Computed values

We ran r2SCAN+D3(BJ)+SOC on a neutral Se vacancy (site 2 of 7) in HfZr4Se7Te3 in P3m1 (45-atom cell, from the pure elements) (remark: doubtful: it includes the strain energy of another functional's geometry) and found that its formation energy is 4.11 eV. We ran DFT-PBEsol on Mn4WNb in P-3m1 and found that its V/N is 12.3 Å3/atom. We ran HSE06+D3(BJ) on a substitutional Cl impurity at the Br site (ClBr) (site 2 of 2) in ditellurium bromide in Pnma (1/16 substitution) and found that its calculated widest band gap in the vicinity of the Fermi level is 0.672 eV and its calculated HOMO-LUMO gap is 0.672 eV. When undoped Te2Br (phase not stated) is measured, the optical gap is 0.6 eV (powder, diffuse reflectance). We ran DFT-HSE06 on Fe substituting for Pd in BaLa2PdO5 in P4/mbm (1 in 4) and found that its substitution energy E<sub>sub</sub> is -1.34 eV. When a substitutional vanadium impurity at the Ti site in TiWPt<sub>2</sub>Si<sub>4</sub> in P4/mmm (1/4 substitution) is calculated with DFT-r2SCAN, the substitution energy E<sub>sub</sub> is 0.78 eV. When neutral interstitial Se (Se<sub>i</sub>) in Pb<sub>3</sub>SSe<sub>2</sub> in C2/c (calculated in a cell of 36 atoms) is calculated with DFT-HSE06, the calculated widest band gap in the vicinity of the Fermi level is 0.669 eV and the calculated HOMO-LUMO gap is 0.669 eV. We ran DFT-HSE06 on a (11-20)-oriented CdHg<sub>2</sub>Zn<sub>2</sub>S<sub>5</sub> surface in R3m (8.0 Å thick layer) and found that its calculated band gap is 2.30 eV. When BaY<sub>3</sub>Ru in Pmma is calculated with DFT-r2SCAN, the lattice parameter along the a axis is 6.238 Å, the b-axis lattice constant is 7.991 Å, the c-axis lattice parameter is 6.765 Å, the density ρ is 4.975 g/cm^3, the nearest-neighbor distance averaged over all atoms is 2.955 Å and the shortest interatomic contact is 2.707 Å.